Crystal  Symmetry  Case  Method  Remark  Defect formation enthalpy ΔHf [eV]
BiCuBaAs  P4/nmm  neutral barium-site vacancy, 32-atom supercell, referenced to the pure elements  DFT-HSE06  doubtful: it includes the strain energy of another functional's geometry  4.14
HfZn₂O₄  Imma  neutral hafnium-site vacancy, 28-atom supercell, referenced to the pure elements  MACE-MPA-0 (machine-learned potential)  -  14.64
Ca2AgZn2P3  P63/mmc  neutral P-on-Ag antisite, 48-atom cell, from the pure elements  DFT (LDA)  doubtful: it includes the strain energy of another functional's geometry  1.04
Ir₅Ti₆  Cmmm  neutral iridium self-interstitial, 33-atom supercell, Ir-rich conditions  DFT-HSE06  doubtful: it includes the strain energy of another functional's geometry  -2.45
Ta₂O₅  Cmcm  neutral tantalum-site vacancy, 42-atom supercell, O-rich conditions  DFT-HSE06  doubtful: it includes the strain energy of another functional's geometry  5.33
Ca2MgZn4Al3  P-4m2  neutral Zn-on-Al antisite (5-fold site), 30-atom cell, from the pure elements  DFT-PBEsol  -  0.06
CuY₃SiSe₇  P6₃  neutral lithium at an interstitial site, 24-atom supercell, referenced to the pure elements  r²SCAN+D3(BJ)  -  0.64
KRbSe₅  Cm  neutral rubidium self-interstitial, 28-atom supercell, referenced to the pure elements  DFT-PBEsol  -  -0.04
Bi₃SbS₂Te₄  P1  neutral tellurium-site vacancy (next to 1 Bi and 2 Sb), 30-atom supercell, referenced to the pure elements  PET-OMat-S+D3(BJ) (machine-learned potential)  -  1.64
Sn₃Ge₂Si₃  Pmm2  neutral silicon-on-tin antisite defect (site 2 of 3), 32-atom supercell, referenced to the pure elements  BEEF-vdW  -  0.01
MnKSbI₆  P312  neutral potassium self-interstitial, 27-atom supercell, referenced to the pure elements  SevenNet-0 (machine-learned potential)  -  -2.11
NiMoB₂  Pnma  neutral nickel-on-molybdenum antisite defect, 32-atom supercell, referenced to the pure elements  r²SCAN+rVV10  -  2.12
Ga₈PdMg₂  P4/mmm  neutral gallium-site vacancy (site 3 of 3), 33-atom supercell, referenced to the pure elements  BEEF-vdW  doubtful: it includes the strain energy of another functional's geometry  0.34
Ru₆TaTi₅  Immm  neutral tantalum-on-ruthenium antisite defect (next to 2 Ta and 6 Ti), 24-atom supercell, referenced to the pure elements  r²SCAN+rVV10  -  1.67
Cr₄ZnCuS₈  F222  neutral copper-on-sulfur antisite defect (next to 3 Cr and 1 Cu), 28-atom supercell, referenced to the pure elements  DFT-r2SCAN  -  2.89
VPt5Ni6  Immm  neutral V-on-Pt antisite (site 2 of 3), 36-atom cell, from the pure elements  PET-OMat-S (machine-learned potential)  -  -0.96
AgSeF₅  Cc  neutral selenium-on-silver antisite defect, 28-atom supercell, referenced to the pure elements  DFT-r2SCAN  doubtful: it includes the strain energy of another functional's geometry  2.72
Co₆Fe₅Mn  Immm  neutral boron at an interstitial site, 24-atom supercell, referenced to the pure elements  MACE-MPA-0 (machine-learned potential)  -  1.63
UAsSb  P4/nmm  neutral antimony-site vacancy, 24-atom supercell, referenced to the pure elements  SOGGA11  doubtful: it includes the strain energy of another functional's geometry  1.01
Sn₃CdPb₃Te₇  P1  neutral lead-on-tellurium antisite defect (site 4 of 7), 28-atom supercell, referenced to the pure elements  r²SCAN-L  doubtful: it includes the strain energy of another functional's geometry  2.01
Ti2IrRhNi2Al2  P-4m2  neutral Ti-on-Al antisite, 32-atom cell, from the pure elements  DFT-HSE06  doubtful: it includes the strain energy of another functional's geometry  0.98
In₃Rh₂La₃  P1̄  neutral indium-site vacancy (3-fold site), 32-atom supercell, referenced to the pure elements  DFT-HSE06  doubtful: it includes the strain energy of another functional's geometry  2.32
ZnMg₃O₄  C2/c  neutral zinc-on-magnesium antisite defect (site 2 of 2), 32-atom supercell, referenced to the pure elements  vdW-DF-C09  doubtful: it includes the strain energy of another functional's geometry  2.64
Cd₄SSe₂Te  Pma2  neutral tellurium-on-selenium antisite defect (site 2 of 2), 32-atom supercell, referenced to the pure elements  r²SCAN+SOC  doubtful: it includes the strain energy of another functional's geometry  0.46